DFT results

tetragonal La3 Rh1 Se2 (I4/mmm, tetragonal) by PET-MAD-S 1.6 (machine-learned potential) -> formation enthalpy -1.78 eV per atom